Simulation summary

Within HSE06 (relaxed in HSE06), interstitial O in amorphous In-Ga-Zn-O with an In:Ga:Zn atomic ratio of 2:1:3 (at a site where it rests at charge 0 as a peroxide ion, with O bonded to Zn at 2.01 Å, Ga at 2.13 Å, Zn at 2.39 Å, and O bonded to Zn at 1.98 Å, Zn at 2.09 Å, In at 2.50 Å) (remark: a learned potential made the glass; not checked against measurements, and a related check on crystals missed; the RPA puts such levels lower in energy; one site in one model; includes a lasting rearrangement of the glass) is found to have a transition level below conduction band (0/-2) of 0.42 eV.

Within HSE06 hybrid DFT, the O-site F dopant in amorphous InGaZnO (In/Ga/Zn = 3/1/2) (at an O site originally bonded to Zn at 1.94 Å, Ga at 1.95 Å, Zn at 2.06 Å, In at 2.24 Å) (remark: a learned potential made the glass; not checked against measurements; one site in one model; one of its charges may have a lower form; may include the glass's own relaxation; includes a lasting rearrangement of the glass; in a larger cell the conduction band may take its electrons) is found to have a transition level below conduction band (+1/-1) of -1.85 eV.

Within r2SCAN meta-GGA, interstitial O in amorphous Ga-Zn oxide (Ga:Zn = 1:1) (at a site where it rests at charge 0 as a peroxide ion, with O bonded to Zn at 1.96 Å, Zn at 2.07 Å, and O bonded to Zn at 2.03 Å, Zn at 2.16 Å, Zn at 2.19 Å, Zn at 2.42 Å) (remark: a learned potential made the glass; not checked against measurements, and a related check on crystals missed; the RPA puts such levels lower in energy; one site in one model; may include the glass's own relaxation) is found to have a transition level below conduction band (0/-2) of 1.38 eV.

self-trapped holes (a peroxide at charge +2) in amorphous In-Zn oxide (In:Zn = 5:1) (on atoms within a few Å of an O site at the top of the valence band, originally bonded to Zn at 1.94 Å, In at 2.08 Å, In at 2.11 Å, Zn at 2.18 Å) was studied in HSE06 hybrid DFT (remark: a learned potential made the glass; not checked against measurements, and a related check on crystals missed; one site in one model), where its transition level below conduction band (+2/0) equals 0.36 eV and its transition level above valence band (+2/0) equals 1.58 eV.

Within r2SCAN meta-GGA, interstitial oxygen in low-density amorphous InGaZnO₄ (5.53 g/cm³) (at a site where it rests at charge 0 as a peroxide ion, with O bonded to Zn at 1.89 Å, In at 2.10 Å, and O bonded to Ga at 1.88 Å, Zn at 2.13 Å) (remark: a learned potential made the glass; not checked against measurements, and a related check on crystals missed; a single hole may be bound too weakly; one site in one model) is found to have a transition level below conduction band (-1/-2) of 0.57 eV and a transition level above valence band (-1/-2) of 0.68 eV.

Within HISS, fluorine substituting for oxygen in amorphous gallium zinc oxide with Ga:Zn = 1:2 (at an O site originally bonded to Zn at 1.95 Å, Zn at 1.97 Å, Zn at 2.00 Å, Zn at 2.02 Å) (remark: a learned potential made the glass; not checked against measurements; one site in one model; one of its charges may have a lower form; includes a lasting rearrangement of the glass) is found to have a transition level below conduction band (+1/-1) of -0.83 eV.